Computed values

DFT-r2SCAN run on YMgPd2 (space group Fm-3m) finished: mismatch between the filled Pd d states and copper's = 0.44 eV